formula; space group; case; theory; remark; ¹⁴N HFC principal value Aii (lowest in magnitude) [MHz]; ¹⁴N principal hyperfine coupling constant (middle by magnitude) [MHz]; ¹⁴N hyperfine A-tensor eigenvalue with the largest absolute value [MHz]; core-polarization contribution to the ¹⁴N isotropic hyperfine coupling constant [MHz]
BN; F-43m; Mg on B's site next to Mg on B's site, charge 0, spin 1, about C2v symmetry, nucleus: N with 4 B at 1.54 to 1.58 Å, 2.38 Å from the atom with the most spin, mean of 4 alike; HSE06 hybrid DFT; probably depends on the cell's size; 0.46; 0.65; 4.31; -1.22
aluminum nitride; -; antimony dopant on a nitrogen site, charge -1, spin 1/2, about Cs symmetry, nucleus: N with 4 Al at 1.84 to 1.90 Å, 3.22 Å from the atom with the most spin; HSE06 hybrid DFT; -; 29.7; 29.9; 36.0; -1.38
gallium nitride; -; lithium–calcium defect pair (Liᵢ–Ca_Ga), charge +1, spin 1/2, about Cs symmetry, nucleus: N with 4 Ga at 1.92 to 1.95 Å, 2.81 Å from the atom with the most spin, mean of 2 alike; HSE06 hybrid DFT; -; 0.97; 0.98; 11.3; -3.37